DFT results

When tetragonal MnFePd$_2$ (space group I4/mmm) is calculated with r²SCAN (remark: not the ground state), the C$_{12}$ is 111.1 GPa, the C$_{13}$ is 141.2 GPa, the C$_{33}$ is 202.6 GPa, the C$_{44}$ is 76.35 GPa, the largest local magnetic moment (spin contribution) is 4.192 μB and the VRH Poisson's ratio is 0.340.

When hexagonal Ni$_8$PdAu$_3$ (space group P-6m2) is calculated with LAK (remark: doubtful: it includes the strain energy of another functional's geometry), the formation energy is 0.2 eV per atom.